Lu2Cr2C3 [C2/m], (100) surface, ending in half a plane of C over Lu / DFT (r2SCAN) / work function: 4.2 eV
MnFeCo₆(100) [Amm2], terminated by FeCo₃ over MnCo₃ / DFT (r2SCAN) / work function: 4.8 eV
Ti₆Ga₂C(100) [Fm-3m], terminated by Ti₂Ga₂ over Ti₄C / DFT (r2SCAN) / work function: 3.6 eV
CaY₄Ag₅(001) [P4/mmm], terminated by a half layer of Ca over Ag / DFT (r2SCAN) / work function: 2.4 eV
Sr2NiPt3Al4 [P-4m2], (101) surface, ending in half a plane of Sr over NiAl / DFT (r2SCAN) / work function: 2.5 eV
T-Mg₃Mn₂Al₁₈(111), terminated by 3 Al over Mg₃Mn / DFT (r2SCAN) / work function: 4.1 eV
CuMg₇O₈(001) [P4/mmm], terminated by Mg₂O₂ over Mg₂O₂ and Mg₂O₂ / DFT (r2SCAN) / work function: 3.3 eV
La₂Ni₃Ru(0001) [R-3m], terminated by La over 3 Ni / DFT (r2SCAN) / work function: 2.3 eV
LuCu5 [F-43m], (100) surface, ending in half a plane of Cu over Lu / DFT (r2SCAN) / work function: 3.8 eV
Mo3Ir [Pm-3n], (100) surface, ending in Mo over Mo2Ir / DFT (r2SCAN) / work function: 4.1 eV
BaPtGa₃(101) [I4mm], terminated by Ga over Ga and Pt / DFT (r2SCAN) / work function: 4.3 eV
TbMn₄Al₈(100) [I4/mmm], terminated by Al over Al and 4 Mn / DFT (r2SCAN) / work function: 4.5 eV
Ho₃Mn₃Ga₂Si(10-10) [P-62m], terminated by Ho over Ga and Mn / DFT (r2SCAN) / work function: 3.3 eV
La2MgIn8 [P4/mmm], (113) surface, ending in 2 In over LaIn / DFT (r2SCAN) / work function: 3.8 eV
Mn₃CoB₄(100) [Pm], terminated by a half layer of MnB over CoB / DFT (r2SCAN) / work function: 4.5 eV
Ba2Sb [I4/mmm], (101) surface, ending in Ba over Ba and Sb / r²SCAN+rVV10 / work function: 2.2 eV